We ran PBEsol on tetragonal (P42/nmc) ZrO2:Tm with Tm at a cation-site fraction of 18.8% and compensating V_O at an O-site fraction of 4.69% (σ = 0, single SQS configuration, Zr26Tm6O61) (remark: not checked against measurements; nearer to cubic than to tetragonal) and found that its shortest pseudocubic lattice parameter is 5.118 Å, its intermediate-length cell edge in the pseudocubic setting is 5.119 Å and its longest pseudocubic lattice constant is 5.123 Å. We ran r2SCAN molecular dynamics on one impact of a neutral 15 eV Ar atom on uncovered Mo(110) substrate (incident along the normal, aimed at a point 0.1 Å from the middle of the widest gap between the top atoms, on a line that passes 1.56 Å from Mo at the top and 1.72 Å from Mo at the top, slab at 0 K, at the moment of the greatest force on the projectile) (remark: one trajectory, not a mean) and found that its force F exerted on the projectile is 16.8 eV/Å, its d(projectile–nearest Mo) is 1.90 Å, its projectile position along the inward surface normal, with the highest host atom as zero is -0.86 Å and its kinetic energy of the projectile is 3.34 eV. We ran RPBE//rev-vdW-DF2 on the reaction cyclo[CH(O)CH2CH2CHCHCH]* → chd* + O* on Rh(111) (chd: 1,3-cyclohexadiene) and found that its activation energy from the adsorbed reactant is 0.72 eV. When a surface O atom (bonded to H and Si, and to Mo of the adsorbate; donating an H bond to O; level with the adsorbate-free surface's top heavy atom; one of 2 alike) beside the adsorbed product of the step O-H* + MoO2Cl2 → O-MoO2Cl* + HCl on OH-terminated 4H-SiC(0001) (one OH per surface Si atom) (at a coverage of 1.02/nm²) is calculated with PBEsol ΔSCF on r2SCAN+rVV10 geometries (remark: its lab check passed, but had no case like this; an idealized termination; the product may have lower forms), the O 1s core-electron binding energy (CEBE) from the adsorbate-free substrate's vacuum level on a scale anchored to one measured line is 537.09 eV. We ran HSE06 on r2SCAN geometries on an H atom (of a hydroxyl; nearest O at 0.975 and 2.16 Å; its O has Zn at 1.94 Å (which has 4 O), Zn at 2.11 Å (4 O), In at 2.30 Å (6 O)) at interstitial H (charge +1; as a hydroxyl; nearest metals Zn at 2.3 Å, Zn at 2.5 Å, Zn at 2.5 Å, In at 2.6 Å and In at 2.7 Å) in amorphous indium gallium zinc oxide with an atomic ratio of In:Ga:Zn = 3:1:2 (remark: such values missed their lab check, which had only other elements; a learned potential made the glass) and found that its nuclear quadrupole coupling constant C_Q of ²H is 0.267 MHz and its asymmetry parameter η of the electric field gradient tensor is 0.01. We ran r2SCAN on N_O in the TiN(001)/a-ZrO2/TiN(001) stack (interface 1, 2.1 Å from the electrode's outermost plane, site bonded to 1 Ti and 3 Zr, 8.6×10¹³ /cm²) (remark: one site in one model; includes another atom's leaving its site) and found that its number of electrons transferred from the defect to the electrode (Bader) is 0.26, its closest-neighbor bond length of the N atom, to Ti is 2.1 Å and its charge state of the N atom by Bader charge partitioning is -1.70 e. We ran HISS on an Os dopant on a Zr site in baddeleyite (ZrO2) (spin-polarized, total moment 1 μB at charge state -3 and 0 μB at charge state -4, not the lowest-energy structure but a metastable one at charge state -3) (remark: one charge is never the lowest (negative U); such values missed their lab check) and found that its vertical transition energy for radiative electron capture, initial charge state -3 is 0.20 eV and its vertical electron photoionization energy of the defect in charge state -4 is 2.17 eV. When the complexation equilibrium [Mn(H2O)6]²⁺ + C6H4N3⁻ ⇌ [Mn(C6H4N3)(H2O)5]⁺ + H2O in water (ligand, in any protonation state: benzotriazole) is calculated with r2SCAN-D4/SMD//B3LYP-D4 with 12 explicit outer waters (remark: the same calculation in ωB97M-V/SMD missed its lab check; the method's mean absolute error on like measurements is 1.9 log units), the binding constant expressed as log10 K at 25 °C is 2.3. When the reaction O-[C4H12NSi]* + Hf(NMe2)4 → O-Hf(NMe2)3* + [C4H12NSi]NMe2 (Hf(NMe2)4 = tetrakis(dimethylamido)hafnium) at a full inhibitor layer of bis(dimethylamino)dimethylsilane (bound by SiMe2(NMe2)2 + H* → SiC4H12N* + C2H7N; 1.7 per nm²) on a-HfO2 slab with 6.7 surface OH per nm² (surface cell area 1.19 nm²) is calculated with optB88-vdW//r2SCAN+rVV10 (remark: not checked against measurements; one patch of a glass that a learned potential made; other bonds change too), the ΔE_r for forming the adsorbed products from the non-interacting reactants is -0.12 eV and the reaction energy to the fully separated products, referenced to the separated reactants is -0.41 eV. We ran PBEsol ΔSCF on HSE06 geometries on a Hf atom (bonded to 7 O at 2.04 to 2.26 Å; 6.3 Å into the monoclinic HfO2 from the interface) in a stack of m-phase HfO2(001) on an amorphous SiO2 layer (remark: atoms' shifts narrowly missed their lab check; one small model of the interface; the frozen core made Hf's shifts 21% too large in test molecules) and found that its Hf 4f BE shift vs. the mean BE inside m-HfO2 is 0.00 eV, its initial-state part of the Hf 4f shift (relative to the mean line inside the monoclinic HfO2) is 0.00 eV and its final-state (screening) part of the Hf 4f shift (relative to the mean line inside the monoclinic HfO2) is 0.00 eV. When gaseous SiHClBrI⁻ (doublet, anion of: bromochloroiodosilane) is calculated with ωB97X-D3(BJ), the zero-point vibrational energy (ZPVE) is 0.309 eV, the min. harmonic vib. freq. is 69 cm^-1 and the highest normal-mode frequency (harmonic) is 2186 cm^-1. When a shorted capacitor of polar (Pca21) Hf0.5Zr0.5O2 (001) between Al(111) electrodes (8 cation planes thick, ordered alloy, fcc Al strained to fit the film, abrupt single-domain model, polarization counted from cubic fluorite) is calculated with self-consistent HSE06 on r2SCAN+rVV10 geometries (remark: the same calculation in HSE06 missed its lab check; the electrode is strained by up to 6.9%; a hybrid is unreliable in the metal), the electron barrier Φ_e at the interface with negative bound polarization charge is 1.79 eV, the electron SBH at the interface on the head side of the polarization vector is 1.81 eV, the E_F − E_V at the interface that the polarisation points away from is 3.95 eV and the depth of the valence-band maximum below the electrode Fermi level (P toward the interface) is 3.94 eV. When an In atom (bonded to 6 O; to 5 O without the defect; 3.79 Å from the defect) at an O vacancy (charge 0; the missing O was bonded to 1 In, 1 Ga and 1 Zn; nearest metals Ga at 1.5 Å, In at 1.7 Å, Zn at 2.3 Å, In at 3.2 Å and Zn at 3.4 Å) in amorphous indium gallium zinc oxide with an atomic ratio of In:Ga:Zn = 4:2:3 is calculated with r2SCAN (remark: not checked against measurements; a learned potential made the glass; with the core hole its sign may differ), the ΔE_B(In 1s, initial state) with respect to the pristine-film In average is 0.37 eV and the In 1s binding energy shift without final-state effects, relative to the same atom in the absence of the defect is 0.19 eV. When an interstitial O2 molecule in amorphous In-Ga-Zn oxide (In:Ga:Zn = 10:1:1) (at a site beside a void where it rests at charge 0 as a triplet O2 molecule, with O bonded to In at 2.61 Å, and O bonded to Zn at 2.40 Å) is calculated with HSE06 (relaxed in HSE06) (remark: a learned potential made the glass; not checked against measurements, and a related check on crystals missed; one site in one model), the E_c − ε(0/2−) is 0.51 eV, the E_c − ε(0/−) is 0.62 eV and the E_c − ε(−/2−) is 0.41 eV. When an O atom (bonded to C; one of 2 alike) of intact adsorbed CoCp(CO)2 on bare Si(100), with buckled dimers (p(2×2)) (coverage 0.85 per nm²) is calculated with r2SCAN on r2SCAN+rVV10 geometries (remark: partly dissociated, with a bond stretched by over 18%; less sure, as electrons probably drifted into a level that the hole pulls down), the net Bader charge of the core-ionized oxygen atom, core-hole charge included is -0.69 e and the increase in the adsorbate's Bader electron population with the core hole (an overestimate of the charge transfer) is 0.37. When NiSi(010) (Pnma, b < a and b < c) with 7.1 Cl atoms per nm² adsorbed on the clean surface (1.13 nm² supercell) is calculated with r2SCAN+rVV10 (remark: a rebuilt layer, which a real surface needn't reach; from a provisional projection; the starting surface has a lower form), the ⟨ICOHP⟩ of Cl–Si bonds, added Cl bound to 1 Si is -7.07 eV and the mean Cl-Si bond order (ICOBI) for added Cl bonded to 1 Si is 0.87. We ran r2SCAN on monoclinic (P21/c) Hf0.5Zr0.5O2 with Fe on 6.25% of the cation sites and compensating vacancies on 1.56% of the O sites (stress-free, one quasi-random Hf15Zr15Fe2O63 cell) and found that its mean static relative permittivity at constant strain is 19.2, its smallest eigenvalue of the static ε_r tensor at zero strain change is 16.3, its intermediate principal low-frequency dielectric constant at constant strain, ionic plus electronic is 20.0 and its largest principal static dielectric constant at fixed strain is 21.2. When the reaction Si2H6(g) + Cl* → SiH3* + SiH3Cl(g) (exchange with a surface group; the two bonds swap partners) at a surface Ge atom next to Si on Si(001)-(2×1)-Cl surface (2.36 nm² supercell) is calculated with rev-vdW-DF2//r2SCAN+rVV10 (remark: not checked against measurements; includes a rearrangement after desorption), the energy cost of desorbing the gaseous product from the surface is -0.17 eV. When Hf0.5Zr0.5O2 (polar orthorhombic Pca2₁) doped with Gd on 6.25% of the cation sublattice and charge-balanced by vacancies on 1.56% of O sites ((111) film, +1% epitaxial strain, one Hf15Zr15Gd2O63 SQS supercell) is calculated with r2SCAN (remark: not checked against measurements; 4f levels left out), the calculated band gap (counting any defect levels) is 3.85 eV. We ran HSE06 on r2SCAN geometries on an O atom (bonded to 2 In and 1 Zn; 2.67 Å from the defect) at interstitial H (charge -1; as H on metal; nearest metals In at 1.8 Å, Zn at 2.2 Å, Zn at 2.5 Å, Zn at 3.2 Å and In at 3.3 Å) in amorphous indium gallium zinc oxide with an atomic ratio of In:Ga:Zn = 5:1:6 (remark: such values missed their lab check; a learned potential made the glass; usually not the lowest form at this charge) and found that its C_Q (e²qQ/h) of ¹⁷O is 4.57 MHz. We ran r2SCAN ΔSCF on HSE06 geometries on an O atom (bonded to 2 Si at 1.63 Å with an angle of 130°; 3.1 Å from the defect's centre; 2.9 Å into the amorphous SiO2 from the interface) at a Si dangling bond (backed by three Si, a model of the Pb1 centre) with added NH2 (charge 0; 0.6 Å into the amorphous SiO2 from the interface) in a stack of SiO2-covered Si(001) (remark: atoms' shifts narrowly missed their lab check; one small model of the interface) and found that its O 1s chemical shift from the average binding energy in the bulk-like region of the amorphous SiO2 in the absence of the defect is -0.11 eV. We ran r2SCAN with a full core hole on a hydroxyl's O at interstitial H (charge +1) in amorphous In-Zn oxide (In:Zn = 1:3) (remark: such values missed their lab check; a learned potential made the glass; some sites include a lasting rearrangement of the glass) and found that its site-averaged O K-edge XANES centroid (15 sites, range 528–548 eV, broadening 1 eV, aligned to the experimental ZnO peak) is 539.40 eV, its centre of gravity of the oxygen K-edge X-ray absorption from 528 to 548 eV, with 1 eV broadening and the energy scale set by the measured ZnO peak, smallest of 15 site values is 538.80 eV, its center of gravity of the O K-edge absorption spectrum between 528 and 548 eV (broadened by 1 eV, calibrated against the measured peak of ZnO, highest of 15 sites) is 540.07 eV, its O K-edge centroid scatter (1σ, 15 sites) is 0.27 eV, its E_centroid (O K-edge XAS, 528–548 eV, 1 eV broadening, calibrated to expt. ZnO peak, avg. of the 3 sites bonded to 1 In + 2 Zn) is 539.13 eV and its center of gravity of the O K-edge absorption from 528 to 548 eV (mean of the 9 sites coordinated to 3 Zn, 1 eV broadening, energy scale calibrated to the measured ZnO peak) is 539.51 eV. When an O vacancy near the interface of SiO2 on the polar faces of GaN (0.7 Å into the amorphous SiO2 from interface 1, the Ga face, (0001), of GaN against SiO2, total charge +1, reaction: H in the O vacancy → the vacancy + H on a nearby anion) is calculated with r2SCAN + harmonic transition-state theory (remark: one path at one site in one model; only H's modes are counted; no tunnelling; not checked against measurements), the k_f,H/k_f,D at 125 °C is 1.8, the k_f,H/k_f,D at 400 °C is 1.5, the k_r,H/k_r,D at 125 °C is 3.2 and the k_r,H/k_r,D at 400 °C is 2.1. We ran r2SCAN on HSE06 geometries on a Ru dopant on a Zn site in ZnO (charge +1, spin 5/2, about C3v symmetry, nucleus: Ru with 4 O at 2.04 to 2.05 Å, part of the defect and with the most spin) (remark: transition-metal guests' couplings missed their lab check; the orbital term is left out, and may be large) and found that its one third of the trace of the ¹⁰¹Ru hyperfine tensor is 81.0 MHz and its ¹⁰¹Ru anisotropic hyperfine constant b (A∥ = a + 2b) is -0.05 MHz. When the gas-phase dissociation SiH3Ph → SiH2Ph + H is calculated with r2SCAN-D4//ωB97X-D3(BJ) (remark: not checked against measurements), the BDE(0 K) is 3.61 eV. When gaseous ICl (name: iodine monochloride) is calculated with ωB97M-V without VV10//ωB97X-D3(BJ), the μ_tot is 1.13 D. When Zn in place of one Si atom 4.5 Å below the Si-terminated hexagonal MoSi2(10-11) surface is calculated with RPBE on rescaled rev-vdW-DF2 geometries (remark: the same calculation in rev-vdW-DF2 missed its lab check on pure metals), the formation energy of substitutional Zn on the Si site (referenced to the elemental solids) is 0.96 eV. We ran ωB97M-V//ωB97X-D3(BJ) on the gas-phase formation of NbHCl4 and Al(CH3)2Cl from NbCl5 and AlH(CH3)2 via ligand exchange (remark: not checked against measurements) and found that its 298 K enthalpy of the transition structure for elementary step 2 of 2 on the singlet PES relative to infinitely separated reactants is -119.2 kJ/mol. When the reaction C2H2* → CHC* + H* on Al/Ni-terminated NiAl(110) precovered with 3.2 I per nm² (0.94 nm² cell) is calculated with harmonic transition-state theory on RPBE//rev-vdW-DF2 (remark: the barrier may be too high, as the path starts above the reactants' lowest state; any barrier to entering the layer is left out), the log₁₀ of the reaction probability per gas-surface collision at 300 °C, without blocking by the layer is -4.0. When the gas-phase ion-pair formation e⁻ + InH3(NCMe) → InH3⁻ + MeCN⁺ + e⁻ (NCMe: acetonitrile) is calculated with CCSD(T)//ωB97X-D3(BJ) (remark: not checked against measurements), the thermodynamic threshold (T = 0 K) is 12.12 eV. We ran rev-vdW-DF2 on the reaction TiN* → Ti* + N* on N/Ti-terminated TiN(100) (remark: this method puts whole depositions too far uphill) and found that its reaction energy relative to isolated adsorbed species, without coadsorbate interactions is 2.90 eV. When atomic H adsorbed on amorphous SiO2 with 4.1 Si-CH3 per nm² (coverage 0.69 per nm², reacted: CH4 (with CH3 from the surface, unbound)) is calculated with rev-vdW-DF2//r2SCAN+rVV10 (remark: not checked against measurements; one small patch, and a learned potential made the glass; other products may be lower), the adsorption energy of the reacted state relative to the gas-phase molecule (negative if exothermic) is -0.95 eV.